Computed values

Formula & Space group & Case & Functional & Remark & Result \\
\hline
monoclinic HfO2 & P21/c & vacancy of O next to interstitial H, on the O site with 3 Hf neighbours at a mean 2.08 Å, net spin 1 μB at charge +2 and 0 μB at charge +1, in a metastable form at charge +1 & hybrid DFT (HSE06) & one charge is never the lowest (negative U); the pair isn't bound at some charges; the host also self-traps holes; such values missed their lab check & free-to-bound emission linewidth at 0 K (hole capture in charge state +1) 0.49 eV \\
AlN & - & Ir_Al center, spin magnetic moments of 1 and 2 μB in charge states +1 and 0, respectively & DFT (r2SCAN) & such values missed their lab check & emission bandwidth at 0 K for electron capture by a center of charge +1 0.50 eV; free-to-bound emission linewidth at 0 K (hole capture in charge state 0) 0.47 eV \\